H at the coincidence interface of W(001) with TiN(001), most stable site, one solute atom per 0.80 nm², matched at 8:9 surface cells, rotated by 45°, TiN strained by -0.2% and -0.2% by DFT (r2SCAN) (remark: an idealized interface, with no sites tried inside the TiN) → shortest H-W distance from the solute 1.90 Å, shortest H-Ti distance from the solute 2.61 Å, Bader charge of the H solute -0.48 e, Voronoi volume of the H solute 13.8 Å³